First-principles data

rVV10 gives Ca2LaAg2Al7 in R-3m, No. 166 a density of states within about 0.4 eV of the Fermi level of 0.415 states/eV per atom. LDA gives Au7Ag2In2 in C2/m, No. 12 a density of states within about 0.4 eV of the Fermi level of 0.291 states/eV per atom.